Computed values

[OFR2] rhombohedral SnSb2Te4 [R-3m], +0.75% uniaxial deformation along [1-100]: calculated smallest direct gap = 0.303 eV